HSE06 run on one F atom replacing one O atom in amorphous In-Ga oxide (In:Ga atomic ratio 3:1), O site with Ga–O = 1.82 Å and In–O = 2.23, 2.24 Å before defect formation, E_F = E_CBM, chemical potentials from ½F₂ and ½O₂ (remark: a learned potential made the glass; not checked against measurements; one site in one model) finished: formation energy of the defect in the +1 charge state = -1.09 eV, formation energy of the defect in the -1 charge state = 1.89 eV
HISS run on an O vacancy near the interface of amorphous HfO2 on amorphous InGaZnO4, 0.7 Å into the amorphous HfO2 from interface 2, at a site bonded to 2 Hf + 1 Zn, Fermi level at the VBM of amorphous InGaZnO4, against O2 molecules (remark: one site in one model; a lower structure may be missing; not checked against measurements) finished: formation energy, charge state +2 = -3.35 eV